First-principles data

## monoclinic BaSbCl (Cc)
vdW-DF-C09 results
remark: doubtful: it relaxed to a cell whose proportions differ from the given one's by over 8%
volume: 35.6 Å^3/atom

## Janus SnSSe (P3m1), isolated sheet, 2-layer slab
r2SCAN+D3(BJ) results
remark: doubtful
electron affinity χ: 5.55 eV

## rhombohedral ZnSiPAs (R3m), (11-20) slab, film thickness 5.8 Å
DFT (PBEsol) results
remark: doubtful: it includes the strain energy of another functional's geometry
surface energy: 0.53 J/m^2

## TaNiAl2 (I-4m2), (100) surface, 7.5 Å film
DFT (LDA) results
electronic density of states near the Fermi level (within about 0.2 eV): 0.792 states/eV per atom